| formula | system | method | remark | result |
|---|---|---|---|---|
| amorphous InGaZnO₄ cooled from the melt at 3 K/ps | In atom (bonded to 6 O at 2.04 to 2.40 Å), pristine structure from quench run 1 | r²SCAN | such values missed their lab check, which had only other elements; a learned potential made the glass; the sign means little, as η is near 1 | quadrupole coupling C_Q of ¹¹⁵In 211 MHz; field-gradient asymmetry η 0.99 |
| amorphous SiO2 with 4.1 OH per nm², carrying the product of Mo(CO)6 → Mo(CO)5* + CO | reaction Mo(CO)5* + H2 → Mo(CO)5(H2) (which leaves the surface), 1.45 nm² cell, gas at 10 Pa | transition-state theory on r2SCAN+rVV10 | not checked against measurements; one patch of a glass that a learned potential made; the slab has a lower form | Arrhenius activation energy of the reaction from the adsorbed state (250 °C) 0.43 eV; log10 of the prefactor of the reaction from the adsorbed state in s⁻¹ (250 °C) 10.7; log10 of the rate constant of the reaction from the adsorbed state in s⁻¹ (250 °C) 6.6; log10 of the reverse rate constant in s⁻¹ (250 °C) 10.4; Arrhenius activation energy of desorption of the gaseous product (250 °C) 0.71 eV; log10 of the prefactor of desorption of the gaseous product in s⁻¹ (250 °C) 18.1 |
| non-crystalline SiO₂ with 1 mol of OH per 6 mol of Si (simulation cell Si₃₆O₇₅H₆) | one NH3 molecule, at rest in the deepest energy well of a single cell, centered 1.99 Å from the closest atom of the undisturbed matrix, with a closest contact of 1.57 Å between N and H | r2SCAN+rVV10 | the glass is a bond-switching model | harmonic wavenumber of the guest with the glass held still (7th highest mode) 530 cm-1; harmonic wavenumber of the guest with the glass held still (8th highest mode) 470 cm-1; harmonic wavenumber of the guest with the glass held still (9th highest mode) 300 cm-1; harmonic wavenumber of the guest with the glass held still (10th highest mode) 190 cm-1; harmonic wavenumber of the guest with the glass held still (11th highest mode) 130 cm-1; harmonic wavenumber of the guest with the glass held still (12th highest mode) 110 cm-1 |
| clean (0001) surface of ruthenium | surface Ru atom (bonded to H and 9 Ru; level with the adsorbate-free surface's top heavy atom; one of 4 alike) beside reacted SiH2Cl2 (split into Cl2Si (on Ru) and 2 × H (on Ru)), θ = 0.99 nm⁻² | RPBE ΔSCF on r2SCAN+rVV10 geometries | its lab check passed, but had no case like this; other products may be lower | core-level Ru 3d5/2 binding energy (from the Fermi level, calibrated to one measured line) 279.69 eV; core-level Ru 3d5/2 binding-energy shift (relative to the substrate's own line) -0.31 eV |
| silicon | substitutional Rh impurity (RhSi), lowest-energy structure taken separately for each charge | DD-r2SCAN | - | relaxation volume (charge 0) -3.7 Å³; slope of the formation energy with tensile biaxial strain in the (001) plane (charge 0, minimum over orientations) -13 meV/%; slope of the formation energy with tensile biaxial strain in the (001) plane (charge 0, maximum over orientations) 50 meV/%; slope of the formation energy with tensile strain under uniaxial stress along [110] (charge 0, minimum over orientations) -53 meV/%; slope of the formation energy with tensile strain under uniaxial stress along [110] (charge 0, maximum over orientations) 41 meV/% |